At the DFT-r2SCAN level, GeSe2O6 (#14) (remark: without LO-TO splitting) shows a highest-frequency Γ mode without LO–TO splitting of 856 cm-1. At the DFT (LDA) level, BiZnBaF (#129) shows an E_form of -1.82 eV/atom.